Calculated properties

Within r2SCAN meta-GGA, B4 Ni1 Ti1 (space group P6/mmm, #191) is found to have a mean imaginary part of the interband dielectric function from 800 to 2500 nm of 39. Within r2SCAN meta-GGA, Al7 Mo2 Zn2 (space group C2/m, #12) is found to have a mean imaginary part of the interband dielectric function from 800 to 2500 nm of 16. SrAgGaAl2 (space group Imm2) was studied in r2SCAN meta-GGA, where its mean imaginary part of the interband dielectric function from 800 to 2500 nm equals 19. Al1 Pd1 Zn1 Zr1 (space group F4̄3m, #216) was studied in r2SCAN meta-GGA, where its mean imaginary part of the interband dielectric function from 800 to 2500 nm equals 12.